orthorhombic Li3 O4 V1 (#31) was studied in r²SCAN, where its net magnetic moment μ equals 0.00 Bohr magnetons per atom. Within r²SCAN, hexagonal Os3 Si2 Ti1 Zr3 (#189) is found to have a net magnetic moment μ of 0.00 Bohr magnetons per atom. Within r²SCAN, orthorhombic Ca2 Cu1 Mo1 (#63) is found to have a net magnetic moment μ of 0.00 Bohr magnetons per atom. V3In (Pm-3n) was studied in r²SCAN, where its net magnetic moment μ equals 0.00 Bohr magnetons per atom. Within r2SCAN+U, monoclinic Gd3 O6 Ti1 (#14) (remark: the magnetic order is undecided) is found to have a net magnetic moment μ of 0.60 Bohr magnetons per atom. Mn4ZnGa3 (C2) was studied in r²SCAN (remark: the magnetic order is undecided), where its net magnetic moment μ equals 0.00 Bohr magnetons per atom. Within r²SCAN, rhombohedral Mg2 O5 Y2 (#166) is found to have a net magnetic moment μ of 0.00 Bohr magnetons per atom. cubic B2 S3 (#199) was studied in r²SCAN, where its net magnetic moment μ equals 0.00 Bohr magnetons per atom. orthorhombic O5 Si2 Zn1 (#20) was studied in r²SCAN, where its net magnetic moment μ equals 0.00 Bohr magnetons per atom. Within r²SCAN, orthorhombic Cu4 Mg1 O3 (#46) is found to have a net magnetic moment μ of 0.00 Bohr magnetons per atom. La2CdS4 (I-42d) was studied in r²SCAN, where its net magnetic moment μ equals 0.00 Bohr magnetons per atom. Within r²SCAN, monoclinic Cu2 O5 Pt1 Zr1 (#5) is found to have a net magnetic moment μ of 0.00 Bohr magnetons per atom.